crystal & space group & theory & result \\
\hline
Co-Pt compound Co₅Pt₄ & I4/mmm, No. 139 & r2SCAN & log moment slope with log volume 0.32; hydrostatic bulk modulus 229 GPa \\
Sb₄O₅F₂ & P2₁, No. 4 & r²SCAN+rVV10 & electrons per atom (filled shells, Sb 5s) 1.6; band centre from the valence band top (filled shells, Sb 5s) -6.18 eV; electrons per atom (filled shells, Sb 5p) 1.5; band centre from the valence band top (filled shells, Sb 5p) -3.81 eV; electrons per atom (filled shells, O 2p) 5.0; band centre from the valence band top (filled shells, O 2p) -3.39 eV \\
ScZr₄As₅ (scandium zirconium arsenide) & Immm, No. 71 & r2SCAN & reflectance (450 nm) 39 %; reflectance (550 nm) 37 %; reflectance (633 nm) 35 %; reflectance (650 nm) 35 % \\
MnPd₉Te₂ (manganese palladium telluride) & P4/mmm, No. 123 & r2SCAN & mean Bader basin volume (Mn) 11.3 Å³; mean Bader basin volume (Pd) 16.0 Å³; mean Bader basin volume (Te) 18.8 Å³ \\